Computed values

Calculations on 1T-HfS2 with LDA (VWN) yield a mean electron effective mass of 0.52 m_e.
With PBE, we obtain for monoclinic Y3Al4N7 [C2/m] a mean electron effective mass of 0.35 m_e.